Calculated properties

According to r²SCAN+rVV10, a stack of two PtTeSe monolayers (remark: this method failed a lab check: work of separation) has a reversible work of separation per unit interface area of 0.384 J m-2.
At the r²SCAN+rVV10 level, SrO (100) [Fm-3m] grown on SrBr2 (001) [P4/n] shows a work of separation (WoS) of 0.306 J m-2, a shortest film–substrate distance of 2.33 Å and an interfacial dipole energy of -1.07 eV.
According to r²SCAN with HSE06 band edges, Hf deposited on BAs (110) (remark: this method failed a lab check: a barrier's change between two contacts on one III–V crystal; this method failed a lab check: a barrier's change between two nitrides or other such compounds on Si or Ge) has a ΦBn of 1.08 eV and a ΦBp of 0.679 eV.
According to r²SCAN+rVV10, Re (0001) [P6_3/mmc] grown on Ru7B3 (0001) [P6_3mc] has a work of separation (WoS) of 5.56 J m-2, a shortest film–substrate distance of 2.49 Å and a contact potential Vc of 0.221 eV.